First-principles data

At the WC level, a freestanding sheet of VO₂ shows a spin polarisation near the Fermi level of 99.50 %.
At the PBE+U level, Cs2GdAgCl6 (space group Fm-3m) shows a net moment of 0.70 μB per atom.
According to r2SCAN meta-GGA, RuPdNi₂Ge₄ (space group Pm) (-0.75% (001) biaxial strain) has a volume of 14.3 Å³ per atom.
According to DFT (PBEsol), Li₂MnCr₃O₈ (space group P6₃mc) (constrained to the Li₂MnV₃O₈ lattice) has a net moment of 0.79 μB per atom.
At the DFT (PBEsol) level, HfVO₄ (space group P2₁/c) (+0.8% axial strain in the [010] direction) (remark: doubtful: the average over energy may be far from the value at the Fermi level itself, and can even change the other way) shows a spin polarisation near the Fermi level of 95.66 %.
At the PBE+D3 level, ordered Mg₀.₇₅Zn₀.₂₅O (space group Cmmm) (remark: without LO-TO splitting) shows a top optical phonon of 565 cm⁻¹.
At the HSE06 hybrid DFT level, BiAlO₃ (space group R3m) shows a theoretical band gap of 3.75 eV.
At the DFT (PBE) level, NbCl₂Br₂ (space group Cm) shows a mean electron mass of 1.62 electron masses.